DFT results

HfFePd6 (P4/mmm), neutral Fe-on-Pd antisite (next to 4 Hf and 8 Pd), 32-atom cell
functional: r2SCAN
mean density of states in a window of roughly ±0.4 eV centred on EF: 0.450 states/eV per atom
spin polarization near EF: -44.57 %
total spin magnetic moment of the cell: 21.48 μB
largest atomic spin magnetic moment: 3.670 μB